## gaseous B(OMe)3, name: trimethoxyborane
ωB97M-V//ωB97X-D3(BJ) results
remark: not checked against measurements
vertical ionization energy: 10.50 eV
adiabatic ionization energy: 10.01 eV

## H-terminated Si(100)-(2×1) with one H per dimer atom, reaction Si-H* + SiH4 → Si-SiH3* + H2 (ligand exchange on a hydrogen-ended surface), 1.18 nm² cell
r2SCAN+rVV10 results
remark: its k-points omit Γ, so the gap may be too wide
highest occupied level of the slab (before the step, relative to vacuum): -5.26 eV
lowest unoccupied level of the slab (before the step, relative to vacuum): -3.56 eV
highest occupied level of the slab (after the step, with any gaseous product gone, relative to vacuum): -5.27 eV

## CCHCHCHCHC* + O* -> CCHCHCHCC* + OH* on Ir (111)
harmonic transition-state theory on rev-vdW-DF2 results
remark: this method missed its lab check on barriers
log10 of the forward rate constant in s⁻¹ (200 °C, per site at unit coverages): -4.3
log10 of the forward rate constant in s⁻¹ (300 °C, per site at unit coverages): -1.1
log10 of the forward rate constant in s⁻¹ (400 °C, per site at unit coverages): 1.1
log10 of the backward rate constant in s⁻¹ (300 °C, per site at unit coverages): 4.0

## H2O* + F* -> HF* + OH* on Rh (211)
rev-vdW-DF2 results
remark: the saddle is mainly another motion than the bond's breaking
O-H distance in the transition state (breaking bond): 1.05 Å
H-F distance in the transition state (forming bond): 1.40 Å
magnitude of the transition state's imaginary frequency (rigid slab): 75 cm-1
net Bader charge on the adsorbate in the transition state: -0.59 e
zero-point correction to the forward barrier: 0.00 eV

## baddeleyite (zirconium oxide), (Ge_{Zr}–v_{O}) defect complex, charge 0, on the O site with 3 Zr at 2.05 to 2.16 Å
r2SCAN meta-GGA results
Bader charge of O (one atom 2.1 Å from the defect's centre): -1.31 e
Bader charge of O (one atom 2.3 Å from the defect's centre): -1.31 e
Bader charge of Zr (one atom 2.6 Å from the defect's centre): 2.62 e
Bader charge of O (one atom 2.7 Å from the defect's centre): -1.31 e
Bader charge of O (one atom 2.8 Å from the defect's centre): -1.30 e
Bader charge of O (one atom 2.9 Å from the defect's centre): -1.34 e

## bare CoSi2(111), ending in a Si-Co-Si trilayer, surface Co atom (bonded to 7 Si, and to Cl of the adsorbate; 0.5 Å below the adsorbate-free surface's top heavy atom) beside reacted InCl3 (split into Cl2In (on Co and Si) and Cl (on Co and Si)), coverage 0.91 per nm²
PBEsol ΔSCF on r2SCAN+rVV10 geometries results
remark: its lab check passed, but had no case like this; other products may be lower
core-level Co 2p3/2 binding-energy shift (relative to the substrate's own line): -0.23 eV

## amorphous In-Ga-Zn oxide (In:Ga:Zn = 1:2:1), In atom (with a share of the trapped electrons; neighbours O at 2.11, 2.13, 2.31 and 2.50 Å; nearest metal In at 2.92 Å; 2.64 Å from the defect) at interstitial H (charge -1; as a hydroxyl; nearest metals In at 2.5 Å, In at 2.6 Å, In at 2.6 Å, Ga at 2.9 Å and In at 3.0 Å)
LAK on r2SCAN geometries results
remark: such values missed their lab check, which had only other elements; a learned potential made the glass; it may ionize in a larger cell; metals trap two of the electrons, and in HSE06 such forms are almost never as stable as charge +1; includes a lasting rearrangement of the glass
quadrupole coupling C_Q of ¹¹⁵In: 214 MHz
field-gradient asymmetry η: 0.54

## chlorinated α-Al2O3(0001), with 5.1 terminal Cl and 5.1 bridging OH per nm², surface O atom (bonded to 3 Al; 2.8 Å below the surface's top heavy atom; one of 14 alike)
r2SCAN+rVV10 results
shortest bond length O-Al: 1.75 Å
longest bond length O-Al: 1.86 Å

## InGaZnO4 (indium gallium zinc oxide) (P2/m, #10), Pt_{Ga}, Ga and Zn ordered in rows, charge +2, spin 1/2, about C1 symmetry, nucleus: Zn with 4 O at 1.94 to 2.10 Å, 3.51 Å from the atom with the most spin
PBEsol on HSE06 geometries results
quadrupole coupling eQVzz/h of ⁶⁷Zn: 27.8 MHz
net spin on the atom (in its Voronoi cell): 0.017 electrons

## otherwise H-covered Si(001)-2×1 with unrebonded SB steps, reaction CH3* + H* → CH4(g) (recombinative desorption) at two neighbouring atoms of a step's edge (Ge-CH3 and Ge-H), 4.73 nm² cell
transition-state theory on rev-vdW-DF2//r2SCAN+rVV10 results
remark: r2SCAN+rVV10 missed its lab check on barriers; a spin crossing wasn't calculated; a state with two lone dangling bonds may have a lower, spin-polarized form
log10 of the rate constant of crossing the barrier in s⁻¹ (400 °C): -3.4
log10 of the rate constant of crossing the barrier in s⁻¹ (600 °C): 0.4
log10 of the rate constant of crossing the barrier in s⁻¹ (800 °C): 2.7
log10 of the rate constant of crossing the barrier in s⁻¹ (1000 °C): 4.4

## ferroelectric orthorhombic hafnium dioxide, v_{Hf}, net spin 0 μB at charge 0 and 1 μB at charge -1
HISS results
remark: the same atoms are lower as another defect; a lower electronic state was found; such values missed their lab check
relaxation energy (charge 0, from the geometry of charge -1): 3.08 eV
relaxation energy (charge -1, from the geometry of charge 0): 4.59 eV

## amorphous SiO2 with 4.1 OH per nm², H2 adsorbed on a full inhibitor layer of hexamethyldisilazane (bound by SiMe3(NHSiMe3) + H* → SiC3H9* + SiC3H11N; 2.8 per nm²), 1.45 nm² cell
transition-state theory on HSE06-D3(BJ)//r2SCAN+rVV10 results
remark: r2SCAN+rVV10 missed its lab check on layers' densities and losses; one patch of a glass that a learned potential made; the slab has a lower form
log10 of the rate constant of molecular desorption in s⁻¹ (150 °C): 11.7
log10 of the rate constant of molecular desorption in s⁻¹ (250 °C): 11.7
log10 of the rate constant of molecular desorption in s⁻¹ (350 °C): 11.6
log10 of the rate constant of molecular desorption in s⁻¹ (450 °C): 11.5

## zinc-blende cadmium(II) sulfide, Ta_{i}
G₀W₀@r2SCAN + r2SCAN relaxation energies results
remark: a lower state may be missing; spin-orbit coupling matters here, and is left out; less sure for a partly filled d or f shell; an unsure finite-size correction; a charge may not be stable; not converged with the cell's size; not checked against measurements
transition level above valence band (+3/+2): 1.43 eV

## gas-phase reaction WCp2H2 + H2O → WCp2H(OH) + H2
ωB97M-V//PBE0-D3(BJ) results
remark: not checked against measurements; the barrier from the reactants' complex may be much higher
activation enthalpy at 298 K (one step, from separated reactants): 214.1 kJ/mol
Gibbs energy of activation at 298 K and 1 bar (one step, from separated reactants): 258 kJ/mol
Gibbs energy of activation at 500 K and 1 bar (one step, from separated reactants): 288 kJ/mol
Gibbs energy of activation at 700 K and 1 bar (one step, from separated reactants): 317 kJ/mol

## gas-phase reaction WOCl3 → WCl3 + O
a collision-limit estimate on r2SCAN-D4//PBE0-D3(BJ) with Lindemann falloff results
remark: not checked against measurements
log10 of an upper bound on the rate constant in s⁻¹ (300 °C, in 100 Pa of N2): -46.1

## wurtzite aluminium nitride (P63mc, #186), (H_{i}–H_{i}) defect complex, in its lowest form at each charge
HSE06 hybrid DFT results
remark: the pair may not be bound; not checked against measurements
relaxation volume (charge +2, Fermi level at the valence band top): 9.1 Å³
relaxation volume (charge +2, Fermi level at the conduction band bottom): 23.1 Å³
slope of the formation energy with tensile biaxial strain in the (001) plane (charge +2, Fermi level at the valence band top): 23 meV/%
slope of the formation energy with tensile strain under uniaxial stress along [100] (charge +2, Fermi level at the valence band top, minimum over orientations): -10 meV/%
slope of the formation energy with tensile strain under uniaxial stress along [100] (charge +2, Fermi level at the valence band top, maximum over orientations): 17 meV/%

## SiH4 adsorbate on a hydroxylated TiO2(001) anatase surface with a terminal OH coverage of 4.7 per nm², coverage 0.78 per nm², intact
RPA+rSE@PBEsol//r2SCAN+rVV10 results
remark: not checked against measurements; the real surface's reconstruction is left out
adsorption energy (negative if bound): -0.28 eV

## interstitial O2 molecule in 3:1:1 amorphous In-Ga-Zn oxide (ratio In:Ga:Zn), at a site beside a void where it rests at charge 0 as a triplet O2 molecule, with O bonded to no metal, and O bonded to no metal
r2SCAN meta-GGA results
remark: a learned potential made the glass; not checked against measurements, and a related check on crystals missed; one site in one model; includes a lasting rearrangement of the glass; in a larger cell the conduction band may take its electrons
effective correlation energy U: 0.14 eV

## single Ta atom on free-standing monolayer 1H-MoSe2 with a single Mo vacancy
RPBE on r2SCAN+rVV10 geometries results
remark: the same calculation in r2SCAN+rVV10 missed its lab check
binding energy (at its deepest site, against the free atom, positive if bound): 13.34 eV
energy relative to an adatom on the pristine sheet (at its deepest site): -11.63 eV

## polar o-HfO2 with 6.25% of the cations replaced by In and 1.56% of the O sites left vacant as compensation, (111) film at +2% biaxial strain, one quasi-random Hf30In2O63 cell
r2SCAN+rVV10 results
remark: not checked against measurements
mean static permittivity (at fixed strain): 23.1
static permittivity normal to the film (at fixed strain): 21.1
mean optical permittivity: 4.68
static permittivity along the long axis a (at fixed strain): 19.6
static permittivity along b (at fixed strain): 24.7
static permittivity along the polar axis c (at fixed strain): 24.8

## BaPdSi3 (I4mm), r2SCAN structure
r2SCAN with spin–orbit coupling results
ballistic conductance per area (across the (001) plane): 0.341 ×10¹⁵ S/m²
ballistic conductance per area (across the (100) plane): 0.533 ×10¹⁵ S/m²
ballistic conductance per area (across the (110) plane): 0.537 ×10¹⁵ S/m²
ballistic conductance per area (across the (101) plane): 0.514 ×10¹⁵ S/m²
ballistic conductance per area (across the (111) plane): 0.526 ×10¹⁵ S/m²

## CH* + O* → OH* + C* on the Cu(111) surface
RPBE//rev-vdW-DF2 results
remark: not checked against measurements
reaction energy (each species adsorbed separately): 0.77 eV

## bare Ru(0001), reaction TaCl5 → TaCl4* + Cl* at a full inhibitor layer of aniline (bound by aniline → C6H6N* + ½ H2; 1.9 per nm²), 1.57 nm² cell, gas at 10 Pa
transition-state theory on r2SCAN+rVV10 results
remark: not checked against measurements; a higher saddle may lie on the way; the inhibitors move aside, over an unknown barrier; with estimated vibrations
Arrhenius activation energy of the reaction from the adsorbed state (400 °C): 0.23 eV
log10 of the prefactor of the reaction from the adsorbed state in s⁻¹ (400 °C): 13.2
log10 of the rate constant of the reaction from the adsorbed state in s⁻¹ (400 °C): 11.5
log10 of the reverse rate constant in s⁻¹ (400 °C): 9.7
log10 of the forward rate per site in s⁻¹, ignoring the reverse reaction (400 °C): 4.0

## rock salt Al0.67Sc0.33N with In on 12.5% of the cation sites, stress-free, one quasi-random Al26Sc16In6N48 cell
HSE06 on r2SCAN+rVV10 geometries results
remark: not checked against measurements
highest filled level relative to the wurtzite phase's (aligned at the anions): 0.90 eV
lowest empty level relative to the wurtzite phase's (aligned at the anions): -0.44 eV